Calculated properties

* IrRhAl2 (P4/mmm): PW91 (remark: doubtful: it includes the strain energy of another functional's geometry) alloy formation enthalpy from the Pm3̄m parent compounds IrAl and RhAl -4.011 meV atom⁻¹